First-principles data

Compound  Space group  Functional  Result
triclinic CuGaI₃Cl  P1  r2SCAN+rVV10  nearest-neighbour Ga–Cl distance 2.24 Å; nearest-neighbour Cu–Cl distance 2.35 Å; nearest-neighbour Ga–I distance 2.56 Å
YAuGe  P-62m  r2SCAN meta-GGA  nearest-neighbour Au–Ge distance 2.66 Å; nearest-neighbour Y–Ge distance 2.92 Å
tetragonal Sr₄SeBr₆  P4₂/nmc  r2SCAN+rVV10  nearest-neighbour Sr–Se distance 2.96 Å; nearest-neighbour Sr–Br distance 3.05 Å
orthorhombic La₃CuSn₂  Pnma  r2SCAN meta-GGA  nearest-neighbour Cu–Sn distance 2.73 Å; nearest-neighbour La–Cu distance 3.16 Å; nearest-neighbour La–Sn distance 3.30 Å
trigonal LaAl₃Br₁₂  P3₁21  r2SCAN+rVV10  nearest-neighbour Al–Br distance 2.26 Å; nearest-neighbour La–Br distance 3.00 Å
orthorhombic CaZn₂Al  Cmcm  r2SCAN meta-GGA  shortest Zn–Zn distance 2.53 Å; nearest-neighbour Zn–Al distance 2.70 Å; nearest-neighbour Ca–Zn distance 3.05 Å
orthorhombic Ba₂SrPd  Immm  r2SCAN+rVV10  nearest-neighbour Sr–Pd distance 3.06 Å; nearest-neighbour Ba–Pd distance 3.12 Å
monoclinic Ba₃TlBr  P2₁/m  r2SCAN+rVV10  nearest-neighbour Ba–Br distance 3.42 Å; nearest-neighbour Ba–Tl distance 3.48 Å
C14H20O3S  C2  r2SCAN+rVV10  nearest-neighbour C–H distance 1.08 Å; nearest-neighbour C–O distance 1.38 Å; shortest C–C distance 1.39 Å; nearest-neighbour O–S distance 1.45 Å
Zr12TiZn3  P4/mmm  r2SCAN meta-GGA  shortest Zr–Zr distance 3.05 Å; nearest-neighbour Zr–Zn distance 3.06 Å; nearest-neighbour Zr–Ti distance 3.09 Å
monoclinic C₁₃H₁₄Cl₂N₄OZn  P2/c  r2SCAN+rVV10  nearest-neighbour N–H distance 1.02 Å; nearest-neighbour C–H distance 1.08 Å; nearest-neighbour C–O distance 1.25 Å; nearest-neighbour C–N distance 1.34 Å; shortest C–C distance 1.38 Å; nearest-neighbour Zn–N distance 2.04 Å
Rb2CuBr2Cl2  Cmce  r2SCAN+U+rVV10  nearest-neighbour Cu–Cl distance 2.26 Å; nearest-neighbour Cu–Br distance 2.53 Å; nearest-neighbour Rb–Cl distance 3.34 Å
monoclinic Sr₆CuAg₂  C2/m  r2SCAN meta-GGA  nearest-neighbour Sr–Cu distance 3.08 Å; nearest-neighbour Sr–Ag distance 3.28 Å
tetragonal TiTaRhPt  I4̄m2  r2SCAN meta-GGA  nearest-neighbour Ta–Rh distance 2.73 Å; nearest-neighbour Ti–Pt distance 2.73 Å
BaYb2CoO5  Pnma  r2SCAN+U  nearest-neighbour Co–O distance 1.99 Å; nearest-neighbour Yb–O distance 2.26 Å; nearest-neighbour Ba–O distance 2.67 Å
La3Fe7Al2  R-3m  r2SCAN meta-GGA  shortest Fe–Fe distance 2.51 Å; nearest-neighbour Fe–Al distance 2.56 Å; nearest-neighbour La–Fe distance 3.08 Å; nearest-neighbour La–Al distance 3.10 Å
rhombohedral Rb₂Eu(CO₃)₂  R3̄m  r2SCAN meta-GGA  nearest-neighbour C–O distance 1.29 Å; nearest-neighbour Eu–O distance 2.47 Å; nearest-neighbour Rb–O distance 2.95 Å
orthorhombic Zr₂ZnAl  Cmmm  r2SCAN meta-GGA  nearest-neighbour Zr–Al distance 2.95 Å; nearest-neighbour Zr–Zn distance 2.95 Å
orthorhombic Zr₆VRu₅  Immm  r2SCAN meta-GGA  nearest-neighbour Zr–Ru distance 2.82 Å; nearest-neighbour Zr–V distance 2.86 Å
monoclinic C₁₂H₈MnN₄S₂  C2/c  r2SCAN+rVV10  nearest-neighbour C–H distance 1.08 Å; nearest-neighbour C–N distance 1.18 Å; nearest-neighbour C–S distance 1.62 Å; nearest-neighbour Mn–N distance 2.08 Å
Ti3Au4Al2  P-3m1  r2SCAN meta-GGA  nearest-neighbour Ti–Au distance 2.73 Å; nearest-neighbour Au–Al distance 2.75 Å
orthorhombic Tm₃GaO₆  Cmc2₁  r2SCAN meta-GGA  nearest-neighbour Ga–O distance 1.83 Å; nearest-neighbour Tm–O distance 2.15 Å
Ta8Fe  I4/mmm  r2SCAN meta-GGA  nearest-neighbour Ta–Fe distance 2.76 Å; shortest Ta–Ta distance 2.82 Å
monoclinic TlMgMnBr₅  C2/c  r2SCAN+U+rVV10  nearest-neighbour Mn–Br distance 2.50 Å; nearest-neighbour Mg–Br distance 2.58 Å; nearest-neighbour Tl–Br distance 3.25 Å